| Crystal | Space group | Theory | Atomic volume [Å³ per atom] |
|---|---|---|---|
| Ta2V3Mn | R-3m | BEEF-vdW | 14.6 |